## K, (110)-oriented film, thickness of about 11 Å, with substitution of the outermost K by Mg
GGA-PBE results
average nearest-neighbor distance: 3.702 Å
thickness between the outermost atoms: 5.228 Å
nearest-neighbor distance between a substituted site and the rest of the film: 3.702 Å